Calculated properties

* tetragonal Mn2GdSi2 [I4/mmm], under biaxial strain of +1.6% in the (001) plane: optPBE-vdW atomic volume 16.3 A^3/atom
* trigonal AgPtB2F8 [P-3m1]: DFT (r2SCAN) atomic volume 14.2 A^3/atom
* hexagonal PdCo3 [P-6m2]: EAM (force field) atomic volume 12.2 A^3/atom
* tetragonal HfCaN2 [P4/nmm]: MS2 atomic volume 15.7 A^3/atom
* tetragonal Ir6FeRu [P4/mmm]: DFT (PBEsol) atomic volume 13.6 A^3/atom
* rhombohedral BiBa4O6 [R-3c]: DFT (r2SCAN) atomic volume 19.1 A^3/atom
* tetragonal Sn4RhIr [P4/mmm]: DFT (r2SCAN) atomic volume 21.5 A^3/atom
* orthorhombic Ir4Nb3HfCa2 [C222], under 4 GPa pressure: PET-OMat-S (machine-learned potential) atomic volume 20.7 A^3/atom